DFT results

HSE06-D3(BJ)//r2SCAN+rVV10 run on otherwise adsorbate-free GaN(11-20) surface, reaction NH3(g) + H* → NH2* + H2(g) (exchange with a surface group; the molecule's H atom bonds to the surface group's H atom, and the rest of the molecule stays on the surface) at a surface Ga atom, A = 1.14 nm² per surface cell (remark: not checked against measurements; a higher saddle may lie on the way; the barrier may be largely the molecule's release from another site; the saddle covers only a later part of the step; the saddle covers only part of the step) finished: Ea,rev (from adsorbed products) = 0.06 eV